{"formula": "Al4Sb3As", "sg": "P-43m, no. 215", "case": "Er_Al defect, ordered phase of the alloy", "xc": "DD-RSH-CAM", "nearest-neighbour distance dNN of Er (neighbour: As), charge 0 [Å]": 2.75, "Er dopant offset from the lattice site at q = 0 [Å]": 0.19}